According to r2SCAN+rVV10, C16H11NO3 [P-1] has a ΔHf of -0.1 eV per atom.

At the r2SCAN+U level, actinium silver cobalt oxide (Ac3AgCo2O9) [Cc] shows a ΔHf of -2.3 eV per atom.